Computed values

α-quartz SiO$_{2}$(0001) surface with 9.7 F atoms/nm², etch step (*O)SiF3 + H2O(g) → *OH + SiF3(OH)(g) (H2O breaking the last Si-O back bond; once the site has reacted with 1 HF), 1.44 nm² supercell by transition-state theory on RPBE//r2SCAN+rVV10 (remark: r2SCAN+rVV10 missed its lab check on barriers) => log10 of the rate of passage through the TS in s⁻¹ per free site from the gas-phase reactant at 1 Torr and 25 °C -21.3, log10 of the rate of passage through the TS in s⁻¹ per free site from the gas-phase reactant at 1 Torr and 250 °C -11.6, log10 of the rate of passage through the TS in s⁻¹ per free site from the gas-phase reactant at 1 Torr and 600 °C -6.2
Si(110) with a single hydrogen atom chemisorbed on each first-layer silicon atom, etch step (*Si)(*SiH)2Si• + CH3F(g) → (*Si)(*SiH)2SiF + CH3(g) (the dangling bond taking F from CH3F), 1.25 nm² supercell by transition-state theory on rev-vdW-DF2//r2SCAN+rVV10 (remark: r2SCAN+rVV10 missed its lab check on barriers; semilocal DFT tends to lower or remove radicals' barriers) => log10 of the rate of passage through the TS in s⁻¹ per free site from the gas-phase reactant at 1 Torr and 25 °C -3.8, log10 of the rate of passage through the TS in s⁻¹ per free site from the gas-phase reactant at 1 Torr and 250 °C -0.4, log10 of the rate of passage through the TS in s⁻¹ per free site from the gas-phase reactant at 1 Torr and 600 °C 1.7, log base 10 of the per-second reaction rate constant of the adsorbed species at 25 °C 3.2, log base 10 of the per-second reaction rate constant of the adsorbed species at 250 °C 7.3
H-covered Ge(001)-2×1, reaction GeCl2(g) + H* → GeHCl2* (insertion in a surface bond) at a surface Ge atom, surface cell area 2.56 nm² by transition-state theory on rev-vdW-DF2//r2SCAN+rVV10 (remark: not checked against measurements) => log rate (base 10, s⁻¹ per free site) with the gas at 1 Torr as the initial state, at 300 °C -3.9, log rate (base 10, s⁻¹ per free site) with the gas at 1 Torr as the initial state, at 400 °C -3.1, log rate (base 10, s⁻¹ per free site) with the gas at 1 Torr as the initial state, at 500 °C -2.5, log10[k(300 °C)/s⁻¹], starting from the adsorbed state 2.5, log10[k(400 °C)/s⁻¹], starting from the adsorbed state 4.0, log10[k(500 °C)/s⁻¹], starting from the adsorbed state 5.2